Computed values

Task: estimate the r2SCAN+D3(BJ) result for NbMoSe4 [R3m, no. 160] (at a pressure of 2 GPa).
Answer: relative volume change -3.982 %

Task: estimate the r2SCAN result for ScNiBi2 [P4/nmm, no. 129] (at a pressure of 0.5 GPa).
Answer: relative volume change -0.672 %

Task: estimate the r2SCAN result for W2Mo2CrN5 [P3m1, no. 156] (at a pressure of 5 GPa).
Answer: relative volume change -1.295 %

Q: What does HSE06 give for Cs2SnCl2At2 [I4/mmm, no. 139] (at a pressure of 1 GPa)?
A: The relative volume change is -6.407 %.

Task: estimate the r2SCAN result for AgCuIn [P-6m2, no. 187] (at a pressure of 3 GPa).
Answer: relative volume change -2.797 %

Q: What does r2SCAN give for Ni2AuSn4 [R-3m, no. 166] (at a pressure of 4 GPa)?
A: The relative volume change is -3.543 %.

Q: What does rev-vdW-DF2 give for MoReS3Se [P3m1, no. 156] (at a pressure of 6 GPa)?
A: The relative volume change is -9.564 %.

Q: What does HSE06+D3 give for CO2 [R-3c, no. 167] (at a pressure of 0.5 GPa)?
A: The relative volume change is -5.688 %.

Task: estimate the HSE06 result for Zr3GeO8 [I-42m, no. 121] (at a pressure of 4.5 GPa).
Answer: relative volume change -1.944 %

Q: What does r2SCAN give for ZrPd8 [I4/mmm, no. 139] (at a pressure of 8 GPa)?
A: The relative volume change is -3.871 %.

Q: What does HSE06 give for Cs2NiTeO6 [P-3m1, no. 164] (at a pressure of 4 GPa)?
A: The relative volume change is -10.03 %.

Task: estimate the r2SCAN+D3(BJ) result for WNb2S6 [P-6m2, no. 187] (at a pressure of 2 GPa).
Answer: relative volume change -3.942 %